Computed values

RuAg₂CuO₄ in P2/m, No. 10 / r2SCAN / ⟨dNN⟩ (Ru site, 6-fold coordination): 1.989 angstrom